Calculated properties

Calculations on ZrRuAl [#63] with r²SCAN yield a DOS within ~0.2 eV of EF of 0.530 states/eV per atom. With HSE, we obtain for Mg2Ac4Ni2O11N [#6] (dopants close together) (remark: doubtful) a theoretical largest eigenvalue gap in the neighborhood of the Fermi level of 1.453 eV. Calculations on a (10-11) slab of CaSnO3 (calcium stannate) [#148] (13.6 Å thick film) with DFT-LDA yield an EA of 3.25 eV. Calculations on the V_{Ba}[0] defect in BaSn2O3 [#52] (supercell size: 24 atoms, reference: pure elements) with r²SCAN+D3(BJ) yield a formation enthalpy of 7.23 eV. Calculations on Fr3TeSe [#174] with GGA-PBEsol yield a theoretical largest eigenvalue gap in the neighborhood of the Fermi level of 0.924 eV and a theoretical energy gap between occupied and unoccupied states of 0.924 eV. Calculations on Au2CuSn [#160] with GGA-PBEsol yield a bulk modulus B of 110 GPa. Calculations on a (101) slab of LiCl (lithium chloride) [#136] (10.1 Å thick film) with HSE yield a VBM depth below vacuum of 8.37 eV. With GGA-PBEsol, we obtain for Hf2TaS4Te2 [#156] a DOS within ~0.4 eV of EF of 0.378 states/eV per atom. Calculations on the O_{N} defect (site 1 of 2) in Hf2ZrN2 [#160] (site fraction 1/14) with r²SCAN yield a ΔE_sub of -1.52 eV. With r²SCAN, we obtain for Cu5NiSe8 [#216] a theoretical band gap of 0.00 eV. Calculations on the Pb_{Mg} defect in Mg2Pd5Al [#55] (site fraction 1/8) with GGA-PBEsol yield a ΔE_sub of 1.39 eV. With GGA-PBEsol, we obtain for Lu2Au2Sn [#136] a V/N of 21.5 Å3/atom.